Simulation summary

amorphous InGaZnO4 quenched at 270 K/ps, 96 O atoms, quenched structure 1, no defects by HSE06 on r²SCAN geometries (remark: such values missed their lab check; a learned potential made the glass) => average magnitude of the ¹⁷O quadrupole coupling constant C_Q over all O atoms 3.92 MHz, average absolute nuclear quadrupole coupling constant (C_Q) of ¹⁷O for the 53 sites with 3-fold metal coordination 5.05 MHz, average absolute nuclear quadrupole coupling constant (C_Q) of ¹⁷O for the 43 sites with 4-fold metal coordination 2.51 MHz